First-principles data

r2SCAN gives YZnPO (space group R-3m, rhombohedral) (at 300 K) a cubic force at classical thermal amplitudes (% of harmonic) of 18, a percent 4-phonon contribution to τ⁻¹ of heat-carrying phonons of 7 and a 100 × κC/(κP + κC) of 2.